Simulation summary

Calculations on the point defect B(W) in WO3 [P2_1/c] with HSE06 (remark: this charge state isn't settled) yield a shortest B–O bond length, q = +3 of 1.36 Å, an off-center distance of the B dopant, charge state +3 of 1.49 Å, a shortest B–O bond length, q = +2 of 1.36 Å, an off-center distance of the B dopant, charge state +2 of 1.43 Å, a shortest B–O bond length, q = 0 of 1.39 Å and an off-center distance of the B dopant, charge state 0 of 1.01 Å.
Calculations on an In atom (bonded to 6 O; 3.69 Å from the defect) at an O vacancy holding one H (charge -1; as H on metal; the missing O was bonded to 1 In, 1 Ga and 2 Zn; nearest metals Ga at 1.7 Å, Zn at 1.9 Å, In at 2.4 Å, Zn at 2.5 Å and Ga at 3.5 Å) in amorphous InGaZnO4 (cooled at 3 K/ps) with LAK on r2SCAN geometries (remark: such values missed their lab check, which had only other elements; a learned potential made the glass; it may ionize in a larger cell; metals trap two of the electrons, and in HSE06 such forms are almost never as stable as charge +1) yield a C_Q (e²qQ/h) of ¹¹⁵In of -149 MHz.